Computed values

compound & symmetry & method & remark & enthalpy of mixing ΔH$_{mix}$ from the R$\bar{3}$c end members LiOsO$_3$ and MgOsO$_3$ [meV/atom] \\
\hline
LiMgOs$_2$O$_6$ & R32, no. 155 & r2SCAN & doubtful: it includes the strain energy of another functional's geometry & -8.383 \\